First-principles data

NaClF6 (C2/m) / r2SCAN / electron effective mass along [010]: 2.4 m_e / me* at 17° from c: 6.7 m_e / electron effective mass m* along a direction tilted 17° from the reciprocal axis a*: 16 m_e
C16H11F3O (P-1) / r2SCAN+rVV10 / effective mass of electrons at an angle of 16° to [110]: 3.7 m_e / effective mass of electrons at an angle of 22° to the crystallographic a axis: 14 m_e
AlKSiO4 (P31c) / r2SCAN / electron mass m* in the basal (ab) plane: 0.50 m_e / electron effective mass me* along the c direction: 0.51 m_e
ZrCu2Li2S4 (C2/m) / r2SCAN / electron effective mass along [010]: 0.28 m_e / electron effective mass me* along the c direction: 0.45 m_e / conduction-band effective mass along the bc-plane normal: 3.5 m_e
Bi2TbNa3S6 (C2/m) / r2SCAN / electron effective mass along [010]: 0.42 m_e / electron effective mass me* along the a direction: 0.42 m_e / electron effective mass perpendicular to the ab plane: 24 m_e
LaBaON (Pca21) / r2SCAN / electron effective mass me* along the a direction: 0.44 m_e / electron effective mass me* along the c direction: 0.50 m_e / electron effective mass along [010]: 0.50 m_e
Rb3TaTeSe3 (R3m) / r2SCAN+rVV10 / electron mass m* in the basal (ab) plane: 1.6 m_e / electron effective mass me* along the c direction: 0.90 m_e
Mn4Na8O11 (P1) / r2SCAN+U / effective mass of electrons at an angle of 21° to [1−10]: 5.5 m_e / me* at 9° from c: 9.0 m_e / effective mass of electrons at an angle of 30° to [110]: 16 m_e